bare Cu(110), Cl atom (in Cl4Mo; bonded to Mo, and to Cu of the surface; one of 2 alike) of the adsorbed product of the step MoCl5 → MoCl4* + Cl*, coverage 0.93 per nm² by r2SCAN on r2SCAN+rVV10 geometries (remark: the product may have lower forms) → ground-state Bader charge of Cl -0.56 e, q_Bader(Cl) with the core hole (hole charge included) -0.02 e, Bader electrons gained by the adsorbate upon core-hole creation (overestimates the charge transfer) 0.65
bare Co(0001), Cl atom (bonded to 3 Co of the surface; one of 2 alike) of reacted GaCl3 (split into ClGa (on Co) and 2 × Cl (on Co)), coverage 1.19 per nm² by r2SCAN on r2SCAN+rVV10 geometries (remark: other products may be lower) → ground-state Bader charge of Cl -0.54 e, q_Bader(Cl) with the core hole (hole charge included) -0.04 e, Bader electrons gained by the adsorbate upon core-hole creation (overestimates the charge transfer) 0.56